Ca₂BiF (calcium bismuth fluoride) in No. 14 (temperature: 900, carriers: electrons, doping: 19) was studied in r2SCAN, where its best-to-worst-axis S²σ ratio at 900 K from AMSET, at the electron concentration that maximizes the best-axis S²σ equals 1.9, its ZT at optimal n-type doping (T = 900 K, assumed κL) equals 0.46, its deformation potential constant E1 for electrons equals 2.2 eV, its ion-clamped dielectric constant passed to AMSET equals 7.7 and its static relative permittivity supplied to AMSET equals 20.1.
Within r2SCAN, orthorhombic Sr₂Si (temperature: 900, carriers: electrons, doping: 19) is found to have a best-to-worst-axis S²σ ratio at 900 K from AMSET, at the electron concentration that maximizes the best-axis S²σ of 1.8, a ZT at optimal n-type doping (T = 900 K, assumed κL) of 0.44, a deformation potential constant E1 for electrons of 2.9 eV, an ion-clamped dielectric constant passed to AMSET of 12.4, a static relative permittivity supplied to AMSET of 25.0 and an effective PO phonon energy ħω_PO of 25 meV.
RbInTe2 in I4/mcm (temperature: 900, carriers: electrons, doping: 19) was studied in r2SCAN, where its best-to-worst-axis S²σ ratio at 900 K from AMSET, at the electron concentration that maximizes the best-axis S²σ equals 2.5, its ZT at optimal n-type doping (T = 900 K, assumed κL) equals 0.52, its deformation potential constant E1 for electrons equals 1.0 eV and its ion-clamped dielectric constant passed to AMSET equals 6.4.